Computed values

| Crystal | Method | Result |
|---|---|---|
| Pt Σ5(210) grain boundary with two Bi atoms | PBE | grain boundary energy (GBE) -0.443 J/m^2; E$_{seg}$ -1.51 eV per solute; E$_{seg}$ of the least bound solute -1.65 eV |
| Al Σ5(310) grain boundary co-doped with C and Mg | VASP (PBEsol) | grain boundary energy (GBE) 0.169 J/m^2; ideal work of separation 1.74 J/m^2; excess volume per GB area ΔV/A 1.32 Å |
| Ta Σ5(310) with B and Be | PBE | grain boundary energy (GBE) -0.912 J/m^2; embrittlement energy -1.50 eV per solute; E$_{seg}$ of the least bound solute -2.35 eV; excess volume per GB area ΔV/A 0.476 Å |
| ruthenium (10$\bar{1}$2) twin interface containing beryllium and zirconium solutes | PBE | grain boundary energy (GBE) -0.232 J/m^2; ideal work of separation 5.09 J/m^2; embrittlement energy 0.358 eV per solute; E$_{seg}$ of the least bound solute -1.16 eV |
| Ir Σ5(310) with B | VASP (PBEsol) | grain boundary energy (GBE) 0.545 J/m^2; E$_{seg}$ of the least bound solute -1.90 eV; excess volume per GB area ΔV/A 0.558 Å |
| Al Σ11(113) grain boundary co-doped with Co and Pt | Our DFT code (PBE) | grain boundary energy (GBE) -0.025 J/m^2; ideal work of separation 1.70 J/m^2; excess volume per GB area ΔV/A 0.665 Å |
| O-doped Ir Σ5(310) grain boundary | VASP (PBEsol) | grain boundary energy (GBE) 0.596 J/m^2; E$_{seg}$ of the least bound solute -1.83 eV; excess volume per GB area ΔV/A 0.687 Å |
| B-doped W Σ5(210) grain boundary | Our DFT code (PBE) | grain boundary energy (GBE) -0.458 J/m^2; ideal work of separation 5.49 J/m^2; E$_{seg}$ of the least bound solute -4.37 eV; excess volume per GB area ΔV/A 0.480 Å |
| Au Σ11(113) grain boundary co-doped with Hf and Pt | PBE | grain boundary energy (GBE) -0.124 J/m^2; ideal work of separation 1.77 J/m^2; E$_{seg}$ of the least bound solute -0.421 eV; excess volume per GB area ΔV/A 0.968 Å |
| Al Σ5(210) grain boundary with two B atoms | VASP (PBEsol) | grain boundary energy (GBE) 0.095 J/m^2; ideal work of separation 1.82 J/m^2; E$_{seg}$ -0.572 eV per solute |
| Al Σ5(310) grain boundary co-doped with Ni and Y | VASP (PBEsol) | grain boundary energy (GBE) -0.715 J/m^2; ideal work of separation 2.35 J/m^2; E$_{seg}$ -1.02 eV per solute |
| Σ7(21$\bar{3}$0) grain boundary in titanium with segregated ruthenium | Our DFT code (PBE) | grain boundary energy (GBE) 0.158 J/m^2; E$_{seg}$ -1.07 eV per solute; E$_{seg}$ of the least bound solute -1.07 eV; excess volume per GB area ΔV/A 0.411 Å |